Calculated properties

At the r2SCAN+rVV10 level, O2 adsorbed on fluorinated wurtzite ZnO(10-10), with 11.9 F per nm² (coverage 0.75 per nm², intact) (remark: the surface is metastable, as it has a lower form) shows a closest-contact distance between adsorbate O and surface Zn atoms not bonded to each other of 3.36 angstrom and a maximum adsorption-induced O–O bond length change of 0.000 angstrom.